Computed values

When gaseous CoCp(CO)(SMe2) (name: carbonyl(cyclopentadienyl)(dimethyl sulfide)cobalt) is calculated with ωB97M-V//ωB97X-D3(BJ) (remark: a ground state's spin is unsure), the singlet–triplet splitting ΔE_ST (triplet minus singlet, no ZPE) is 0.11 eV.